{"formula": "AgMo(SO4)2", "sg": "C2/m", "xc": "r²SCAN+U", "theoretical change in the smallest direct energy gap per unit volumetric strain [eV]": 0.63, "volume dependence of the magnetic moment, ∂ln m/∂ln V": 0.00, "bulk modulus [GPa]": 31.3}